First-principles data

With r2SCAN-D4/SMD//B3LYP-D4, we obtain for the aqueous cleavage of the Si-Si bond of Si(OH)3-SiF3 (a cluster model of silicon) by HF (3 further explicit waters, etchant at 1 mol/L, associative path) (remark: this method missed its lab check) a ΔG of the reactant complex vs. separated reactants (25 °C) of 9.1 kJ mol⁻¹, a G(TS1) − ΣG(isolated reactants) at 25 °C (Si–F bond formation and 2 H transfers) of 27.5 kJ mol⁻¹, a Gibbs free energy of the first intermediate (adduct) relative to the separated reactants at 25 °C of 11.0 kJ mol⁻¹, a Gibbs free energy ΔG at 25 °C of the second transition state, in which the Si–Si bond breaks, referenced to infinitely separated reactants of 42.8 kJ mol⁻¹, a relative Gibbs energy ΔG of INT2 (bond cleaved, incoming group bound to the central atom, 25 °C, separated reactants as zero) of 9.9 kJ mol⁻¹ and a G(product complex) − G(separated reactants) at 25 °C of -121.2 kJ mol⁻¹. Calculations on the breaking of the Sc-O bond in a cluster model of Sc2O3, ScCl2(H2O)-OSc(OH)2(H2O), by HF with H3O⁺ participation in the aqueous phase (with 3 extra waters treated explicitly, 1 mol L⁻¹ preassembled etchant, metal first coordinates the incoming group) with PBE0-D3(BJ)/SMD//B3LYP-D4 (remark: this method missed its lab check; includes the metal's uptake of water; the metal may hold too few waters; forms with a further bridge, which can be much lower, were left out) yield a ΔG of the reactant complex vs. separated reactants (25 °C) of -148.5 kJ mol⁻¹, a free energy of the Sc–F bond-forming transition state TS1 relative to the isolated reactants at 25 °C of -112.8 kJ mol⁻¹, a free energy at 25 °C of the intermediate with the bond unbroken and a new non-aqua ligand on the metal centre, relative to the isolated reactants of -167.9 kJ mol⁻¹, a ΔG(isolated reactants → transition state 2) for cleavage of the Sc–O bond at 25 °C of -121.9 kJ mol⁻¹ and a G(product complex) − G(separated reactants) at 25 °C of -160.1 kJ mol⁻¹. Calculations on Si–N bond rupture upon HF attack on the silicon nitride model compound Si(OH)3-NHSiH3 in aqueous media (extra explicit waters: 4, etchant: 1 M, mechanism: associative) with ωB97M-V/SMD//B3LYP-D4 (remark: this method missed its lab check) yield a ΔG of the reactant complex vs. separated reactants (25 °C) of 21.3 kJ mol⁻¹, a free energy of the Si–F bond-forming transition state TS1 relative to the isolated reactants at 25 °C of 50.5 kJ mol⁻¹, a free energy of the adduct intermediate relative to the isolated reactants at 25 °C of -10.0 kJ mol⁻¹, a ΔG(isolated reactants → transition state 2) for cleavage of the Si–N bond at 25 °C of 0.6 kJ mol⁻¹ and a G(product complex) − G(separated reactants) at 25 °C of -32.1 kJ mol⁻¹. With PBE0-D3(BJ)/SMD//B3LYP-D4, we obtain for the aqueous oxidation of the Si-Ge bond of Si(GeH3)(SiH3)(OH)-GeH3 (a cluster model of SiGe) by peracetic acid (3 further explicit waters, etchant at 1 mol/L, multistep oxidation) (remark: this method missed its lab check) a ΔG of the reactant complex vs. separated reactants (25 °C) of 15.5 kJ mol⁻¹, a G(TS1) − ΣG(isolated reactants) at 25 °C (Si–O bond formation and 2 H transfers) of 73.9 kJ mol⁻¹, a free energy of the adduct intermediate relative to the isolated reactants at 25 °C of 72.3 kJ mol⁻¹ and a ΔG(isolated reactants → TS2) at 25 °C (Ge-O forms while Si-Ge and O-O break in TS2) of 78.0 kJ mol⁻¹. With PBE0-D3(BJ)/SMD//B3LYP-D4, we obtain for the aqueous oxidation of the Si-Ge bond of SiH(GeH3)(OH)-GeH3 (a cluster model of SiGe) by H2SO5 (3 further explicit waters, etchant at 1 mol/L, its parts already together, multistep oxidation) (remark: this method missed its lab check) a ΔG of the reactant complex vs. separated reactants (25 °C) of 10.7 kJ mol⁻¹, a Gibbs free energy of the first transition state (Si-O bond formation and H transfer) relative to the separated reactants at 25 °C of 64.8 kJ mol⁻¹, a Gibbs free energy of the first intermediate (adduct) relative to the separated reactants at 25 °C of 56.0 kJ mol⁻¹, a ΔG(separated reactants → TS2) at 25 °C (H transfer) of 57.2 kJ mol⁻¹, a Gibbs energy ΔG of the 2nd intermediate (addition complex) relative to the infinitely separated reactants at 25 °C of 46.9 kJ mol⁻¹ and a Gibbs energy of the third transition state relative to the separated reactants (Si-O forms, Ge-O forms, Si-Ge breaks, O-O breaks and H transfer, 25 °C) of 78.2 kJ/mol. Calculations on aqueous-phase scission of the indium–arsenic bond in In(OH)2(H2O)-AsH2 (a molecular model for InAs) by the OH⁻ ion (explicit solvation by 4 extra waters, 1 molar etchant, hydrolytic mechanism) with LC-ωPBE-D3(BJ)/SMD//B3LYP-D4 (remark: this method missed its lab check; includes the metal's uptake of water; the metal may hold too few waters) yield a ΔG of the reactant complex vs. separated reactants (25 °C) of -38.1 kJ mol⁻¹, a Gibbs free energy of the 1st TS referenced to reactants at infinite separation, In–As bond cleavage, T = 25 °C of 66.7 kJ mol⁻¹, a G(INT) − G(separated reactants), bond broken, no new non-aqua group on the metal, 25 °C of 56.0 kJ mol⁻¹, a ΔG(separated reactants → TS2) at 25 °C (H transfer) of 66.9 kJ mol⁻¹ and a G(product complex) − G(separated reactants) at 25 °C of 0.3 kJ mol⁻¹. Calculations on the wet-etch step in which aqueous OH⁻ breaks the Si-H bond of the silicon model cluster Si(SiH3)3-H (extra explicit waters: 6, etchant: 1 M, mechanism: associative) with ωB97M-V/SMD//B3LYP-D4 (remark: this method missed its lab check) yield a ΔG of the reactant complex vs. separated reactants (25 °C) of 26.6 kJ mol⁻¹, a free energy of the Si–O bond-forming transition state TS1 relative to the isolated reactants at 25 °C of 51.5 kJ mol⁻¹, a free energy of the adduct intermediate relative to the isolated reactants at 25 °C of 35.3 kJ mol⁻¹, a G(TS2) − G(separated reactants) for the Si–H bond-breaking and H-transfer step at 25 °C of 78.8 kJ mol⁻¹ and a G(product complex) − G(separated reactants) at 25 °C of -52.1 kJ mol⁻¹. With ωB97M-V/C-PCM//B3LYP-D4, we obtain for the aqueous cleavage of the Ta-O bond of TaO(OH)2-OTaO(OH)2 (a cluster model of Ta2O5) by H3PO4 (4 further explicit waters, etchant at 1 mol/L, a path on which the metal first binds the new group) (remark: this method missed its lab check; includes the metal's uptake of water; the metal may hold too few waters; forms with a further bridge, which can be much lower, were left out) a ΔG of the reactant complex vs. separated reactants (25 °C) of -161.5 kJ mol⁻¹, a free energy of the Ta–O bond-forming transition state TS1 relative to the isolated reactants at 25 °C of -111.6 kJ mol⁻¹, a G(first intermediate) − G(separated reactants) at 25 °C (intermediate with the bond intact and a new non-water group on the metal) of -171.0 kJ mol⁻¹, a ΔG of TS2 vs. separated reactants (Ta–O formation, 25 °C) of -118.2 kJ mol⁻¹, a Gibbs free energy of the second intermediate (bond intact, new non-water ligand on the metal) relative to the separated reactants at 25 °C of -163.7 kJ mol⁻¹ and a free energy of the H-transfer transition state TS3 relative to the isolated reactants at 25 °C of -109.3 kJ mol⁻¹. With LC-ωPBE-D3(BJ)/SMD//B3LYP-D4, we obtain for the aqueous cleavage of the Ge-O bond of Ge(OH)3-OGe(OH)3 (a cluster model of GeO2) by F⁻ (6 further explicit waters, etchant at 1 mol/L, associative path) (remark: this method missed its lab check) a ΔG of the reactant complex vs. separated reactants (25 °C) of -3.9 kJ mol⁻¹, a free energy of the Ge–F bond-forming transition state TS1 relative to the isolated reactants at 25 °C of 14.4 kJ mol⁻¹, a free energy of the adduct intermediate relative to the isolated reactants at 25 °C of -13.3 kJ mol⁻¹, a ΔG(isolated reactants → transition state 2) for cleavage of the Ge–O bond at 25 °C of 41.3 kJ mol⁻¹ and a G(product complex) − G(separated reactants) at 25 °C of 3.4 kJ mol⁻¹. Calculations on the aqueous cleavage of the Si-N bond of Si(OH)2F-NHSiH3 (a cluster model of silicon nitride) by two HF (3 further explicit waters, etchant at 1 mol/L, its parts already together, associative path) with ωB97M-V/SMD//B3LYP-D4 (remark: this method missed its lab check) yield a ΔG of the reactant complex vs. separated reactants (25 °C) of 20.5 kJ mol⁻¹, a free energy of the Si–F bond-forming transition state TS1 relative to the isolated reactants at 25 °C of 39.7 kJ mol⁻¹, a free energy of the adduct intermediate relative to the isolated reactants at 25 °C of -13.7 kJ mol⁻¹, a ΔG(isolated reactants → transition state 2) for cleavage of the Si–N bond at 25 °C of -4.9 kJ mol⁻¹ and a G(product complex) − G(separated reactants) at 25 °C of -64.3 kJ mol⁻¹. Calculations on the wet-etch step in which H3PO4 in water breaks the Si-O bond of the SiO2 cluster model Si(OH)F2-OSiH3 (extra explicit waters: 4, etchant: 1 M, mechanism: associative) with ωB97M-V/C-PCM//B3LYP-D4 (remark: this method missed its lab check) yield a ΔG of the reactant complex vs. separated reactants (25 °C) of 16.7 kJ mol⁻¹, a free energy of the Si–O bond-forming transition state TS1 relative to the isolated reactants at 25 °C of 32.3 kJ mol⁻¹, a Gibbs free energy of the first intermediate (adduct) relative to the separated reactants at 25 °C of 15.4 kJ mol⁻¹, a Gibbs energy ΔG of the 2nd intermediate (addition complex) relative to the infinitely separated reactants at 25 °C of 43.1 kJ mol⁻¹, a ΔG(TS3, Si–O cleavage) vs. separated reactants at 25 °C of 49.6 kJ mol⁻¹ and a G(product complex) − G(separated reactants) at 25 °C of 46.9 kJ mol⁻¹. With LC-ωPBE-D3(BJ)/SMD//B3LYP-D4, we obtain for H2PO4⁻-induced rupture of the Si–O linkage of Si(OH)2F-OH in aqueous medium (extra explicit waters: 3, etchant: 1 M, mechanism: associative) (remark: this method missed its lab check) a ΔG of the reactant complex vs. separated reactants (25 °C) of -0.9 kJ mol⁻¹, a free energy of the Si–O bond-forming transition state TS1 relative to the isolated reactants at 25 °C of 21.4 kJ mol⁻¹, a free energy of the adduct intermediate relative to the isolated reactants at 25 °C of 6.0 kJ mol⁻¹, a ΔG(TS2, Si–O cleavage + H transfer) vs. separated reactants at 25 °C of 26.3 kJ mol⁻¹ and a G(product complex) − G(separated reactants) at 25 °C of -3.0 kJ mol⁻¹. With PBE0-D3(BJ)/SMD//B3LYP-D4, we obtain for the aqueous cleavage of the Si-C bond of Si(OH)2F-CH2SiH3 (a cluster model of SiC or SiCO) by HF with H3O⁺ (3 further explicit waters, etchant at 1 mol/L, its parts already together, associative path) (remark: this method missed its lab check) a ΔG of the reactant complex vs. separated reactants (25 °C) of 22.5 kJ mol⁻¹, a Gibbs free energy of the first transition state (Si-F bond formation and H transfer) relative to the separated reactants at 25 °C of 57.9 kJ mol⁻¹, a free energy of the adduct intermediate relative to the isolated reactants at 25 °C of 41.3 kJ mol⁻¹, a relative free energy of TS2 at 25 °C (Si-C cleavage and H transfer, separated reactants taken as zero) of 152.1 kJ mol⁻¹ and a G(product complex) − G(separated reactants) at 25 °C of -61.1 kJ mol⁻¹. Calculations on the aqueous cleavage of the Si-O bond of SiF-O at a corner of the prism Si6O9, on the edge between its two triangles, whose other corners bear H (a cluster model of SiO2) by acid hydrolysis with H3O⁺ (extra explicit waters: 3, etchant: 1 M, mechanism: associative) with LC-ωPBE-D3(BJ)/SMD//B3LYP-D4 (remark: this method missed its lab check; probably too high, as the hydronium must stay beside the bond) yield a ΔG of the reactant complex vs. separated reactants (25 °C) of 37.3 kJ mol⁻¹, a free energy of the Si–O bond-forming transition state TS1 relative to the isolated reactants at 25 °C of 75.6 kJ mol⁻¹, a Gibbs free energy of the first intermediate (adduct) relative to the separated reactants at 25 °C of 69.4 kJ mol⁻¹, a ΔG of TS2 vs. separated reactants (Si–O formation, 25 °C) of 93.3 kJ mol⁻¹, a Gibbs energy ΔG of the 2nd intermediate (addition complex) relative to the infinitely separated reactants at 25 °C of 86.4 kJ mol⁻¹ and a Gibbs free energy of the third intermediate (adduct) relative to the separated reactants at 25 °C of 96.8 kJ mol⁻¹.